Computed values

With r²SCAN on r²SCAN+rVV10 geometries, we obtain for a surface Ru atom (bonded to 6 Al and 4 Ru, and to C and Co of the adsorbate; 0.2 Å above the adsorbate-free surface's top heavy atom; one of 2 alike) beside reacted dicobalt hexacarbonyl tert-butylacetylene (split into C10H9Co2O4 (on Al and Ru), 2 × CO (on Ru) and H (on Ru)) on clean (110) surface of RuAl (at a coverage of 1.00/nm²) (remark: other products may be lower) a ground-state QTAIM charge of Ru of -1.37 e and a Bader charge on Ru in the core-hole state, including the charge of the hole of -1.34 e.